At the RPBE//r2SCAN+rVV10 level, the reaction O-Zr(C5H5)(NMe2)2* + H → O-Zr(C5H5)(NMe2)(NMeCH2)* + H2 (hydrogen abstraction by a radical; following O-H* + ZrCp(NMe2)3 → O-Zr(C5H5)(NMe2)2* + HNMe2; the grafted Zr is bonded to one O of the surface) on SiO2(101) (α-cristobalite, 4.9 single silanols/nm²) (cell area 1.63 nm²) (remark: not checked against measurements; no other adsorption site was searched) shows an adsorption energy before reaction (negative if bound) of 0.04 eV.